With r²SCAN, we obtain for AgBa<sub>4</sub>Bi<sub>3</sub>O<sub>12</sub> in Im-3m a CIELAB lightness L* of 51, a color coordinate a* of 0.00, a colour coordinate b* of -2 and a CIELAB chroma C* of 2.

With r²SCAN, we obtain for BIrPt in Fdd2 a CIELAB lightness L* of 77, a color coordinate a* of 1, a colour coordinate b* of 1 and a CIELAB chroma C* of 2.

Calculations on Au<sub>7</sub>Pd<sub>4</sub>Pt in P-3m1 with r²SCAN yield a CIELAB lightness L* of 83, a color coordinate a* of 1, a colour coordinate b* of 4 and a CIELAB chroma C* of 5.

With r²SCAN, we obtain for Pa7Tl in Fm-3m a CIELAB lightness L* of 87, a color coordinate a* of -2, a colour coordinate b* of 3 and a CIELAB chroma C* of 4.

With r²SCAN, we obtain for Rh3Si in Pnma a CIELAB lightness L* of 82, a color coordinate a* of 2, a colour coordinate b* of 1 and a CIELAB chroma C* of 2.

Calculations on Al<sub>20</sub>LaTi<sub>2</sub> in Fd-3m with r²SCAN yield a CIELAB lightness L* of 87, a color coordinate a* of 0.00, a colour coordinate b* of 4 and a CIELAB chroma C* of 4.

Calculations on BaMg2AgAu in I4mm with r²SCAN yield a CIELAB lightness L* of 87, a color coordinate a* of 1, a colour coordinate b* of -1 and a CIELAB chroma C* of 1.

Calculations on Ir<sub>4</sub>Ni in R-3m with r²SCAN yield a CIELAB lightness L* of 89, a color coordinate a* of 1, a colour coordinate b* of 1 and a CIELAB chroma C* of 2.

Calculations on Al<sub>4</sub>Au<sub>2</sub>Ba<sub>3</sub> in C2/m with r²SCAN yield a CIELAB lightness L* of 76, a color coordinate a* of 0.00, a colour coordinate b* of 6 and a CIELAB chroma C* of 6.

With r2SCAN+rVV10, we obtain for As<sub>2</sub>Ba<sub>3</sub>Bi<sub>2</sub>Pd<sub>4</sub> in P-3m1 a CIELAB lightness L* of 71, a color coordinate a* of -4, a colour coordinate b* of -1 and a CIELAB chroma C* of 4.

With r²SCAN, we obtain for BaGe<sub>3</sub>Ir in I4mm a CIELAB lightness L* of 75, a color coordinate a* of 7, a colour coordinate b* of 7 and a CIELAB chroma C* of 10.

With r²SCAN, we obtain for RhSc<sub>3</sub> in Immm a CIELAB lightness L* of 75, a color coordinate a* of 1, a colour coordinate b* of 7 and a CIELAB chroma C* of 7.

With r²SCAN, we obtain for MoRh<sub>2</sub>Zn in P4/mmm a CIELAB lightness L* of 83, a color coordinate a* of -4, a colour coordinate b* of 1 and a CIELAB chroma C* of 4.

With r²SCAN, we obtain for AlGeRu<sub>2</sub> in P4/mmm a CIELAB lightness L* of 67, a color coordinate a* of -1, a colour coordinate b* of -11 and a CIELAB chroma C* of 11.

Calculations on Ga<sub>7</sub>La<sub>3</sub>Pt<sub>4</sub> in C2/m with r²SCAN yield a CIELAB lightness L* of 82, a color coordinate a* of 0.00, a colour coordinate b* of 7 and a CIELAB chroma C* of 7.

Calculations on GaLaMg<sub>2</sub>Pt in I4mm with r²SCAN yield a CIELAB lightness L* of 82, a color coordinate a* of 2, a colour coordinate b* of 5 and a CIELAB chroma C* of 5.

Calculations on ZrTaMnRu in P4mm with r²SCAN yield a CIELAB lightness L* of 79, a color coordinate a* of -1, a colour coordinate b* of -2 and a CIELAB chroma C* of 2.

Calculations on Cu<sub>3</sub>GeS<sub>2</sub>Se<sub>2</sub> in C2 with r²SCAN yield a CIELAB lightness L* of 56, a color coordinate a* of 3, a colour coordinate b* of 3 and a CIELAB chroma C* of 4.

Calculations on Ga<sub>3</sub>La<sub>2</sub>Zn<sub>6</sub> in P-62m with r²SCAN yield a CIELAB lightness L* of 81, a color coordinate a* of -2, a colour coordinate b* of 1 and a CIELAB chroma C* of 2.

Calculations on AcHSn in Cmcm with r²SCAN yield a CIELAB lightness L* of 71, a color coordinate a* of 2, a colour coordinate b* of -3 and a CIELAB chroma C* of 3.

Calculations on LaSSe in P4/nmm with r²SCAN yield a CIELAB lightness L* of 62, a color coordinate a* of 28, a colour coordinate b* of 26 and a CIELAB chroma C* of 38.

With r²SCAN, we obtain for post-perovskite calcium iridate a CIELAB lightness L* of 49, a color coordinate a* of -1, a colour coordinate b* of -12 and a CIELAB chroma C* of 12.

Calculations on Ga<sub>5</sub>Mn<sub>2</sub>V in I4/mmm with r²SCAN yield a CIELAB lightness L* of 80, a color coordinate a* of -1, a colour coordinate b* of 5 and a CIELAB chroma C* of 5.

With r²SCAN, we obtain for CuFeScZr in F-43m a CIELAB lightness L* of 74, a color coordinate a* of 6, a colour coordinate b* of 6 and a CIELAB chroma C* of 9.